First-principles data

| Compound | System | Method | Remark | Lattice thermal conductivity at 300 K for a defect concentration of 1 × 10²¹ cm⁻³ [W/(m·K)] |
|---|---|---|---|---|
| 4H-silicon carbide | Mn on the Si site (MnSi), orientation-averaged, quasicubic silicon position in the 4H lattice, net charge -1, 4 unpaired e⁻, free-carrier scattering not included | r2SCAN + T-matrix and Boltzmann transport | this method missed its lab check on dopants that give free carriers; the defect's scattering is probably a little low; leaves out scattering by the defect's spin or reorientation; rough, as it's largely extrapolated to long waves; rough, as its electronic state depends on the k-points; sensitive to a small gap between the defect's levels | 66.5 |